Simulation summary

Compound & Space group & System & Functional & ¹⁴N nuclear quadrupole coupling constant [MHz] & N↑ − N↓ in the atom's Voronoi cell [electrons] \\
\hline
beta-Si3N4 & P63/m & Pt on Si's site, charge +1, spin 1/2, about Cs symmetry, nucleus: N with 2 Si at 1.76 Å and 1 Pt at 2.00 Å, 2.0 Å from the atom with the most spin & r2SCAN on HSE06 geometries & 3.94 & 0.102 \\